Ag2HPO4 (space group P3112), Pt substituting for Ag (5-fold site), 1 in 6
functional: MGGAC
theoretical widest gap near the Fermi level: 1.248 eV
theoretical gap between filled and empty levels: 0.251 eV

NiSnSb (space group Pmn21), (110) surface, 8.7 Å film
functional: r2SCAN+rVV10
density of states within about 0.2 eV of the Fermi level: 0.427 states/eV per atom